Si3GeC4 in Amm2
functional: PBEsol
electron effective mass m*: 0.36 mₑ

Ir-Pd-Zn-Sn compound IrPdZnSn in I-4m2, neutral tin vacancy (V_Sn), 32 atoms per supercell, pure elements as reference
functional: SOGGA11
formation enthalpy: 1.61 eV

Sr-Mg-Cu compound SrMgCu10 in Pmmm, neutral copper interstitial (Cu_i), 24 atoms per supercell, pure elements as reference
functional: r²SCAN+SOC
remark: doubtful: it includes the strain energy of another functional's geometry
formation enthalpy: 0.19 eV

NbMo3C2N2 in P-6m2, neutral antisite niobium on the molybdenum sublattice (Nb_Mo) (next to 3 C and 3 N), 32 atoms per supercell, pure elements as reference
functional: PBEsol
formation enthalpy: -0.79 eV

Nb-Au compound NbAu2 in P6/mmm, cobalt substituting for gold (Co_Au), substitution level 1/18
functional: PBEsol
remark: doubtful
energy of substitution: 0.21 eV

Ti-Mn-Rh-Co compound TiMnRhCo in F-43m, (110) facet, 8.4 Å thick film
functional: PBEsol
work function Φ: 4.60 eV

Sr2RhGa in R3m, (11-20) surface, 6.4 Å film
functional: r²SCAN
average nearest-neighbor distance: 2.760 Å
film thickness t from the outermost nuclear positions: 4.396 Å
shortest interatomic distance d_min: 2.363 Å

Ta2Nb4As3P3 in Cm, neutral antisite phosphorus on the arsenic sublattice (P_As) (next to 2 Nb and 4 Ta), 36 atoms per supercell, pure elements as reference
functional: PET-OMat-S (machine-learned potential)
formation enthalpy: -0.69 eV

AlB2-type TiB2 in P6/mmm, phosphorus substituting for boron (P_B), substitution level 1/16
functional: r²SCAN
energy of substitution: 2.68 eV

Cr-Au-Ag compound CrAu8Ag2 in P-1
functional: HISS
remark: not the ground state
magnetization M: 0.41 μB per atom

CaYCu2Ge2 (calcium yttrium copper germanide) in P-3m1
functional: PET-OMAD-S (machine-learned potential)
enthalpy of formation: -0.62 eV atom⁻¹

Mg-Zr compound Mg3Zr4 in P63/m
functional: PET-OMAD-S (machine-learned potential)
Voigt–Reuss–Hill shear modulus: 30.64 GPa
VRH-averaged elastic modulus E: 79.78 GPa
elastic stiffness coefficient c11: 109.4 GPa
elastic stiffness coefficient c12: 52.71 GPa
elastic stiffness coefficient c13: 36.46 GPa
elastic stiffness coefficient c33: 134.2 GPa

Sc2Te3 (scandium telluride) in P-1, arsenic substituting for tellurium (As_Te) (4-fold site), substitution level 1/18
functional: LDA
calculated E_LUMO − E_HOMO: 0.000 eV

Mn-Fe compound Mn3Fe5 in R-3m
functional: PBEsol
remark: not the ground state; doubtful
min. optical phonon freq. at Γ (imag. as negative): 80.59 1/cm

Ag2CdSiSe2Te2(110) slab in Fmm2, 9.1 Å thick film
functional: r²SCAN
electron affinity: 4.22 eV

Sc2Ti6AsP3 in Amm2
functional: PBEsol
mean atomic volume: 15.4 Å3/atom

SrPtAl2Si (strontium platinum aluminum silicide) in Fmm2
functional: PBEsol
mean atomic volume: 19.4 Å3/atom

Hf4SeS in P-6m2, titanium substituting for hafnium (Ti_Hf) (3-fold site), substitution level 1/16
functional: HSE06
DOS within ~0.4 eV of EF: 0.381 states/eV per atom

β1-K2UF6(10-10) slab, 11.3 Å thick film
functional: HISS
ionization potential (IP): 6.19 eV

AgCuSnTe3 (silver copper tin telluride) in P21/m, neutral copper vacancy (V_Cu), 24 atoms per supercell, pure elements as reference
functional: r²SCAN
remark: doubtful: the cells may differ in a second way, such as a distortion that only some of them made, so their differences needn't come from the stated change
formation enthalpy: 0.36 eV

CsAuSe2S(001) slab in C2/c, 14.1 Å thick film
functional: optB88-vdW
electron affinity: 3.40 eV

Co-Pt-Ni compound Co2Pt3Ni4 in C2/m, (100) facet, 10.4 Å thick film
functional: PBEsol
surface energy: 2.79 J/m²

SmNi2Ge2 (samarium nickel germanide) in I4/mmm, (100) facet, 8.1 Å thick film
functional: PBEsol
average nearest-neighbor distance: 2.437 Å
film thickness t from the outermost nuclear positions: 6.430 Å
shortest interatomic distance d_min: 2.293 Å

Ca-Ag-Ga compound CaAg2Ga in R-3m, (10-10) facet, 5.2 Å thick film
functional: PBEsol
remark: doubtful
DOS within ~0.2 eV of EF: 0.499 states/eV per atom

Sr-Cu-Sn compound SrCuSn2 in Cmcm, (001) facet, 6.8 Å thick film
functional: r²SCAN
surface energy: 0.79 J/m²

SnSiGe2 in R3m, scandium substituting for tin (Sc_Sn) (site 2 of 2), substitution level 1/8
functional: PET-OMAD-S (machine-learned potential)
energy of substitution: 0.29 eV

Ti2CuAl3 in R-3m, neutral Ti-on-Cu antisite, 48-atom cell, from the pure elements
functional: HSE06
remark: doubtful: it includes the strain energy of another functional's geometry
formation enthalpy: 0.94 eV

La2ScAg in P4mm, (110) surface, 10.0 Å film
functional: WC
work function Φ: 2.25 eV

HfVZrCrN4 in Pmm2
functional: r²SCAN+SOC
magnetization M: 0.59 μB per atom

SnGeSi4 in Pm, gallium substituting for silicon (Ga_Si) (site 4 of 8), substitution level 1/16
functional: LDA
calculated E_LUMO − E_HOMO: 0.000 eV

pyrochlore-type In2Si2O7, lead substituting for indium (Pb_In), substitution level 1/8
functional: PBEsol
remark: doubtful
total magnetization of the cell: 0.104 μB
largest on-site spin moment: 0.022 μB

Au-Ag-In compound Au3Ag2In3 in C2/m, neutral silver interstitial (Ag_i), 24-atom supercell
functional: r²SCAN
maximum host-atom displacement: 2.624 Å